Simulation summary

compound, system, theory, remark, minimum I–W bond distance to the substrate [Å], d_max(I–W_surf) [Å], vertical distance above the highest heavy atom of the adsorbate-free surface [Å]
clean W(110), "I atom (bonded to 3 W of the surface; one of 2 alike) of reacted SiH2I2 (split into SiH2 (on W) and 2 × I (on W)), coverage 0.88 per nm²", r2SCAN+rVV10, other products may be lower, 2.80, 2.87, 2.3